Simulation summary

HSE06 (partly with r²SCAN force constants) + T-matrix and Boltzmann transport gives Be on Si's site in 3C-SiC (F-43m) (charge -1, 1 unpaired electron, no free-carrier scattering, 1e20 defects/cm³) (remark: the same calculation in r2SCAN missed its lab check on dopants that give free carriers; leaves out scattering by the defect's spin or reorientation; from a small supercell, whose images affect the defect strongly) a mode-averaged phonon scattering rate at 2 THz due solely to defect-induced mass disorder of 0.029 ns⁻¹, a mode-averaged phonon scattering rate at 3 THz due solely to defect-induced mass disorder of 0.15 ns⁻¹, a mode-averaged phonon scattering rate at 4 THz due solely to defect-induced mass disorder of 0.48 ns⁻¹, a mode-averaged phonon scattering rate at 6 THz due solely to defect-induced mass disorder of 2.5 ns⁻¹, a mode-averaged phonon scattering rate at 8 THz due solely to defect-induced mass disorder of 9.5 ns⁻¹ and a mode-averaged phonon scattering rate at 12 THz due solely to defect-induced mass disorder of 67 ns⁻¹.
r²SCAN on HSE06 geometries predicts that the Se–vacancy pair (Se<sub>Si</sub>–V<sub>Si</sub>) in silicon (charge -1, spin 1/2, about Cs symmetry, nucleus: Si with 3 Si at 2.36 to 2.43 Å, with the most spin, mean of 2 alike) (remark: sensitive to the k-mesh) has a Voronoi spin population of the atom of 0.241 electrons.
PBE0-D3(BJ)//ωB97X-D3(BJ) gives O⁻ formation from gaseous IrOCl by electron-induced ion-pair dissociation, leaving IrCl⁺ (remark: not checked against measurements) a thermochemical threshold E<sub>th</sub>(0 K) of 12.67 eV.
r²SCAN on r²SCAN+rVV10 geometries predicts that the adsorbed product of the step N-H* + SiMe3(NMe2) → N-SiMe3* + HNMe2 on amorphous Si3N4 with 4.3 NH2 and 4.3 NH per nm² (coverage 0.86 per nm²) (remark: one small patch, and a learned potential made the glass; the surface is metastable, as it has a lower form; the product may have lower forms) has an adsorbate-induced vacuum level shift relative to the adsorbate-free surface of 0.22 eV.